Sr3O(CO4) in I4/mcm
functional: HSE06
calculated direct gap E_g^dir: 6.60 eV
calculated E_g (with SOC): 6.58 eV

Y3IrAu2 in P4/mmm
functional: r2SCAN
K_0: 106 GPa

Sc2Zr3Si4 in P21/c
functional: r2SCAN
ε_1 at 633 nm: 4.7
imaginary part of the dielectric function at 633 nm: 17

Bi4Ti3O12 in C2/m
functional: r2SCAN shifted to the HSE06 gap + SOC
long-wavelength index of refraction: 2.43
ε_inf: 5.90
589 nm refractive index: 2.53
long-wavelength Δn: 0.125
birefringence at 589 nm: 0.148
Abbe number V_d: 19
measured: Bi4Ti3O12 (phase not stated): refractive index 2.6725 (at 589 nm)

Mg14NbSb in Amm2
functional: r2SCAN
zz component of the Nb electric-field-gradient tensor in its principal axis system: 5.81 ×10²¹ V/m²
Nb quadrupolar asymmetry parameter η_Q: 0.08
unsigned quadrupole coupling constant (QCC) of Nb: 45.0 MHz
highest Nb NQR frequency: 7.49 MHz
zz component of the Sb electric-field-gradient tensor in its principal axis system: 9.40 ×10²¹ V/m²
Sb quadrupolar asymmetry parameter η_Q: 0.25

V4GaSnC2 in P-6m2
functional: r2SCAN
calculated E_g (with SOC): 0.00 eV

TaV2AuN in P4/mmm
functional: r2SCAN
abs(m_spin) on V (SOC): 1.40 μB

ScFe2Al10 in Cmcm
functional: r2SCAN
Sc 3d PDOS at E_F (states/eV/Sc atom): 0.52
Fe 3d PDOS at E_F (states/eV/Fe atom): 0.61
Al 3p PDOS at E_F (states/eV/Al atom): 0.16